Simulation summary

Compound & System & Method & Remark & Equilibrium trap charge state with the Fermi level at Ev of Si0.75Ge0.25 [e] & q (EF at Si0.75Ge0.25 CBM) [e] \\
\hline
interstitial H near SiO2 on Si-strained Si0.75Ge0.25(110) & 9.5 Å into the Si0.75Ge0.25 from interface 2, bonded to 2 Si at charge +1, bonded to 1 Si at charge -1 & DFT (r2SCAN) & one site in one model; shallow levels aren't counted & 1 & -1 \\
interstitial H near the interface of HfO2/SiO2 on Si0.75Ge0.25(001) strained to Si & 1.4 Å into the amorphous SiO2 from interface 4, the lower (001) face of Si0.75Ge0.25 against SiO2, bonded to 1 Si at charge +1, bonded to 1 Si at charge -1 & DFT (r2SCAN) & one site in one model; shallow levels aren't counted; its rebonding leaves an atom further out short of a bond & 1 & -1 \\